Simulation summary

RuNi [P4/mmm] was studied in PBEsol (remark: without LO-TO splitting), where its highest phonon wavenumber at q = 0 (without LO–TO splitting) equals 244 cm-1.